bare (010) surface of NiSi (space group Pnma, b < a and b < c), I atom (bonded to Ti, and to Si of the surface) of intact adsorbed TiI4, areal coverage of 0.89 per square nanometer by RPBE ΔSCF on r2SCAN+rVV10 geometries (remark: not checked against measurements; the thin slab distorts; the surface is metastable, as it has a lower form; partly dissociated, with a bond stretched by over 18%; at best metastable, as a reacted form is lower) → core-level I 3d5/2 binding-energy shift (relative to I bonded to Ti in gaseous titanium tetraiodide, after adding the adsorbate-free surface's work function) -2.27 eV
bixbyite In2O3 exposing an adsorbate-free (111) plane, I atom (bonded to 2 In of the surface) of reacted SiH2I2 (split into H2ISi (on O) and I (on In)), areal coverage of 0.56 per square nanometer by r2SCAN ΔSCF on r2SCAN+rVV10 geometries (remark: not checked against measurements; other products may be lower) → core-level I 3d5/2 binding-energy shift (relative to I bonded to Si in gaseous SiH2I2) -2.10 eV, initial-state part of the I 3d5/2 shift (relative to I bonded to Si in gaseous SiH2I2) -0.39 eV, final-state (screening) part of the I 3d5/2 shift (relative to I bonded to Si in gaseous SiH2I2) -1.71 eV
pristine CoSi2(111) terminated by a complete Si–Co–Si triple layer, I atom (bonded to Ti) of intact adsorbed TiI4, areal coverage of 0.91 per square nanometer by RPBE ΔSCF on r2SCAN+rVV10 geometries (remark: not checked against measurements; partly dissociated, with a bond stretched by over 18%; at best metastable, as a reacted form is lower) → core-level I 3d5/2 binding-energy shift (relative to I bonded to Ti in gaseous titanium tetraiodide, after adding the adsorbate-free surface's work function) -1.88 eV
hydroxylated anatase TiO2(001) slab with 4.7 terminally bound OH per nm² of surface, I atom (bonded to Hf, and to Ti of the surface; one of 3 alike) of intact adsorbed HfI4, areal coverage of 0.78 per square nanometer by r2SCAN ΔSCF on r2SCAN+rVV10 geometries (remark: not checked against measurements; the real surface's full reconstruction is left out) → core-level I 3d5/2 binding-energy shift (relative to I bonded to Hf in gaseous HfI4) -1.57 eV, initial-state part of the I 3d5/2 shift (relative to I bonded to Hf in gaseous HfI4) -0.29 eV, final-state (screening) part of the I 3d5/2 shift (relative to I bonded to Hf in gaseous HfI4) -1.28 eV
unpassivated silicon (100) in the p(2×2) tilted-dimer structure, I atom (bonded to Ti) of intact adsorbed TiI4, areal coverage of 0.85 per square nanometer by HSE06 ΔSCF on r2SCAN+rVV10 geometries (remark: not checked against measurements; at best metastable, as a reacted form is lower; a charge-transfer final state, so the main line may lie higher) → core-level I 3d5/2 binding-energy shift (relative to I bonded to Ti in gaseous titanium tetraiodide) -2.03 eV